Calculated properties

compound & system & method & remark & bond dissociation energy at 0 K [eV] \\
\hline
gas-phase dissociation TiCpBr → TiBr + Cp & - & r2SCAN-D4//ωB97X-D3(BJ) & not checked against measurements & 4.46 \\
gas-phase dissociation GeH3(OiPr) → GeH2(OiPr) + H & - & PBE0-D3(BJ)//ωB97X-D3(BJ) & not checked against measurements & 3.34 \\
gas-phase dissociation SnF4(SMe2) → SnF3(SMe2) + F & - & PBE0-D3(BJ)//ωB97X-D3(BJ) & not checked against measurements & 4.50 \\
gas-phase dissociation BH2(NEtMe) → BH(NEtMe) + H & - & B2GP-PLYP-D3(BJ)//ωB97X-D3(BJ) & not checked against measurements & 4.45 \\
the gas-phase dissociation ZrCpBr → ZrCp + Br & - & ωB97M-V//ωB97X-D3(BJ) & not checked against measurements; a ground state's spin is unsure & 4.93 \\
bond breaking in a free SiI molecule to give neutral Si and I atoms & - & r2SCAN-D4//ωB97X-D3(BJ) & not checked against measurements & 3.13 \\
gas-phase dissociation SnMe(NMe2) → Sn(NMe2) + CH3 & - & CCSD(T)//ωB97X-D3(BJ) & not checked against measurements & 2.46 \\
gas-phase dissociation Ga(OEt)3 → Ga(OEt)2 + OEt & - & ωB97M-V//ωB97X-D3(BJ) & not checked against measurements; a structure keeps a stray imaginary mode & 3.69 \\
gas-phase bond fission of TaI4 yielding TaI3 + I & - & r2SCAN-D4//ωB97X-D3(BJ) & not checked against measurements; includes a large, rough spin-orbit shift; a ground state's spin is unsure & 3.16 \\
the gas-phase dissociation As(OMe) → As + OCH3 & - & ωB97M-V//ωB97X-D3(BJ) & not checked against measurements & 2.68 \\
the gas-phase dissociation Al(SiH3)Cl2 → Al(SiH3)Cl + Cl & - & B2GP-PLYP-D3(BJ)//ωB97X-D3(BJ) & not checked against measurements & 4.93 \\
gas-phase bond fission of GaF2I yielding GaFI + F & - & CCSD(T)//ωB97X-D3(BJ) & not checked against measurements & 5.19 \\
gas-phase dissociation ZnMe(Me-amd) → Zn(Me-amd) + CH3 & Me-amd: N,N'-dimethylacetamidinato & r2SCAN-D4//ωB97X-D3(BJ) & not checked against measurements & 2.92 \\
the gas-phase dissociation BCl2(OiPr) → BCl(OiPr) + Cl & - & PBE0-D3(BJ)//ωB97X-D3(BJ) & not checked against measurements & 5.07 \\
gas-phase dissociation MoO2Cl(OMe) → MoO2(OMe) + Cl & - & ωB97M-V//ωB97X-D3(BJ) & not checked against measurements & 4.21 \\
the gas-phase dissociation 4-NCC6H4NH2 → C7H4N (SMILES N#Cc1cc[c]cc1) + NH2 & parent molecule: 4-aminobenzonitrile & r2SCAN-D4//ωB97X-D3(BJ) & not checked against measurements & 4.30 \\
bond breaking in a free HF molecule to give neutral F and H atoms & - & PBE0-D3(BJ)//ωB97X-D3(BJ) & not checked against measurements & 5.63 \\
reaction GeO(OH)(g) → GeO(g) + OH(g) & - & B2GP-PLYP-D3(BJ)//ωB97X-D3(BJ) & not checked against measurements & 1.37 \\
the gas-phase dissociation AuCl(PMe3) → Au(PMe3) + Cl & - & B2GP-PLYP-D3(BJ)//ωB97X-D3(BJ) & not checked against measurements & 4.66 \\
gas-phase dissociation Co(acac) → Co + acac & acac: acetylacetonato & r2SCAN-D4//ωB97X-D3(BJ) & not checked against measurements & 3.86 \\
gas-phase dissociation SeH(OEt) → Se(OEt) + H & - & ωB97M-V//ωB97X-D3(BJ) & not checked against measurements & 2.93 \\
the gas-phase dissociation PdF2 → PdF + F & - & ωB97M-V//ωB97X-D3(BJ) & not checked against measurements; a ground state's spin is unsure & 2.94 \\
gas-phase dissociation GaH3(NCMe) → GaH2(NCMe) + H & NCMe: acetonitrile & B2GP-PLYP-D3(BJ)//ωB97X-D3(BJ) & not checked against measurements & 3.44 \\
reaction Mo(CO)(N2)(g) → Mo(N2)(g) + CO(g) & - & r2SCAN-D4//ωB97X-D3(BJ) & not checked against measurements; a ground state's spin is unsure; a ligand is only loosely held, with no true bond & 1.65 \\